Calculated properties

* CuGaMg3Y3Zn (P3), Ga_Y^×, 27 atoms per supercell, pure elements as reference: r²SCAN ΔEf 1.74 eV
* MgSn2Sb2 (Cmc21), (110) surface, 9.1 Å film: PBEsol work function Φ 4.00 eV
* Au4NiZn3 (P4/mmm), V_Au^× (next to 6 Au, 4 Ni and 4 Zn), supercell of 32 atoms: PBEsol density of electronic states g(E) within roughly 0.4 eV on either side of the Fermi level 0.464 states/eV per atom
* Sc5PtNi4 (P4/mmm): HISS calculated VBM–CBM gap 0.00 eV
* orthorhombic CV2(001) surface, slab thickness = 12.5 Å: TASK work function Φ 2.59 eV
* Cl6RbRu (R-3m), F_Cl, substituted fraction x = 1/24: r²SCAN+D3(BJ)-ATM total spin magnetic moment of the cell 0.000 μ_B, maximum local spin moment 1.885 μ_B
* BaO6PtRu (P312): PBEsol+DMFT largest local d moment surviving at long times in the paramagnet 1.613 μ_B, maximum equal-time d-shell moment 2.189 μ_B
* BaGa2Ni3(001) surface (P-1), slab thickness = 13.9 Å: r²SCAN ⟨dNN⟩ 2.496 Å, distance between the top and bottom atomic planes of the slab 11.28 Å, shortest interatomic distance 2.300 Å
* MgPd4Y3 (P4/mmm), Y_Mg^×, supercell of 32 atoms: r²SCAN density of electronic states g(E) within roughly 0.4 eV on either side of the Fermi level 0.504 states/eV per atom
* Mg2Sc6C (Fm-3m), neutral N interstitial, 36-atom cell, from the pure elements: PBEsol ΔEf -4.30 eV
* Hf3ZrS2Se6 (Pm), sheet, 1 layer: TPSS conduction band minimum below the vacuum level 5.07 eV
* FeNi6 (I4/mmm): PBEsol mean atomic volume 10.5 Å^3/atom